DFT results

With HSE06 hybrid DFT, we obtain for MgCd₃S₄ [I-42m, tetragonal] a computed least direct gap of 2.66 eV.